First-principles data

formula  space group  method  formation energy referenced to the Pmn21 phases of Cu2CdSiS4 and Cu2CdSiTe4 [meV/atom]
monoclinic ordered Cu2CdSiTe1.5S2.5  Pm  HSE06 hybrid DFT  56.65